When a two-dimensional (2D) nanosheet of 1T-SnSSe (1L) is calculated with HSE06@PBE (remark: doubtful), the VBM depth below vacuum is 6.45 eV. When a (110) slab of Ge2N2O in #36 (thickness t = 4.9 Å) is calculated with PBE0@PBE, the VBM depth below vacuum is 7.87 eV. When a (100) slab of Si2CN4 in #41 (thickness t = 11.1 Å) is calculated with GGA-PBE, the VBM depth below vacuum is 6.57 eV. When a two-dimensional (2D) nanosheet of HfSSe in #156 (4L) is calculated with LDA (remark: doubtful), the VBM depth below vacuum is 6.10 eV.